Calculated properties

With HSE06+D3(BJ), we obtain for ordered HfTe₀.₅S₁.₅ (space group P3̄m1) a theoretical band-gap energy of 0.7 eV.
With sX-LDA, we obtain for TiCsTe₂ (space group C2/c) a theoretical band-gap energy of 1.8 eV.
With MN15, we obtain for CuAg3Zn2Zr2Se8 (space group C2) a theoretical band-gap energy of 3.3 eV.
With HSE06+D3(BJ), we obtain for SnGeSe₂S₂ (space group P1) a theoretical band-gap energy of 2.5 eV.
Calculations on the (110) surface of CuPd₂Ta (space group P4/mmm) (t_film = 4.0 Å) with r2SCAN meta-GGA yield a theoretical band-gap energy of 0.0 eV.
Calculations on the (010) surface of AlCdCuTe₃ (space group Cm) (t_film = 6.5 Å) with HISS yield a theoretical band-gap energy of 1.8 eV.
Calculations on AlAg₂ (space group C2/c) with HSE06 hybrid DFT yield a theoretical band-gap energy of 0.0 eV.
With HSEsol, we obtain for AlGa₂B₂As₅ (space group R3m) a theoretical band-gap energy of 0.9 eV.
With DFT-LDA, we obtain for InAuCuIrSc₄ (space group P2/m) a theoretical band-gap energy of 0.0 eV.
Calculations on the (100) surface of Al₂GaMn (space group I4/mmm) (t_film = 3.7 Å) with r2SCAN meta-GGA yield a theoretical band-gap energy of 0.0 eV.
Calculations on the (110) surface of In₃Ag₂ (space group C2/m) (t_film = 9.0 Å) with HSEsol yield a theoretical band-gap energy of 0.0 eV.
Calculations on the (100) surface of AuKTe₂ (space group P4/mbm) (t_film = 8.0 Å) with revTPSS yield a theoretical band-gap energy of 1.1 eV.
Calculations on a (11-20) film of HgGeS (about 9 Å thick, with Si for the outermost Ge) with HSE06 hybrid DFT yield a theoretical band-gap energy of 0.9 eV.
Calculations on the (100) surface of GeSi₅ (space group Pmn2₁) (7.7-Å-thick slab passivated with hydrogen) with HSE06 hybrid DFT yield a theoretical band-gap energy of 1.8 eV.
With SCAN+rVV10, we obtain for the (110) surface of Si₂C (space group P2/m) (t_film = 7.7 Å) a theoretical band-gap energy of 0.0 eV.
Calculations on Cu₂PSe₄ (space group I4̄2m) with r2SCAN+SOC yield a theoretical band-gap energy of 0.0 eV.